Computed values

[HISS] Bi1 Cs2 F6(10-10) slab (space group P-3m1), film 22.4 angstroms in thickness (remark: doubtful: it includes the strain energy of another functional's geometry): surface energy = 0.13 J/m2
[DFT (PBEsol)] MgPdGa (space group I4mm), (100) surface, 4.9 Å film: surface energy = 1.48 J/m2
[optB88-vdW] TaRh2 (space group Cmmm), (010) surface, 6.0 Å film: surface energy = 2.95 J/m2
[DFT (PBEsol)] Ag2 S1 Te3(010) slab (space group Cc), film 6.0 angstroms in thickness: surface energy = 0.36 J/m2
[DFT-LDA] Nb8 Ta1(100) slab (space group I4/mmm), film 19.6 angstroms in thickness (remark: doubtful: it includes the strain energy of another functional's geometry): surface energy = 2.78 J/m2
[MS0] Ag2 Se3 Sn1(010) slab (space group Fdd2), film 6.4 angstroms in thickness (remark: doubtful: it includes the strain energy of another functional's geometry): surface energy = 0.28 J/m2
[r2SCAN meta-GGA] Ag9 Cu1(110) slab (space group P4/mmm), film 4.1 angstroms in thickness: surface energy = 1.07 J/m2
[N12] Nb1 O4 Ti1(100) slab (space group Pmma), film 7.8 angstroms in thickness (remark: doubtful: it includes the strain energy of another functional's geometry): surface energy = 0.49 J/m2
[WC] RuCuGa2 (space group P4/mmm), (110) surface, 6.6 Å film (remark: doubtful: it includes the strain energy of another functional's geometry): surface energy = 1.39 J/m2
[r2SCAN meta-GGA] Ag1 Au1 Cu1 In3(110) slab (space group C2/m), film 14.1 angstroms in thickness: surface energy = 0.52 J/m2
[DFT (PBEsol)] perovskite GdCrO3(100) slab, film 11.0 angstroms in thickness (remark: not the ground state): surface energy = 1.50 J/m2
[DFT (PBEsol)] Pt1 Si1 Zr4(101) slab (space group P4/mcc), film 6.2 angstroms in thickness: surface energy = 2.00 J/m2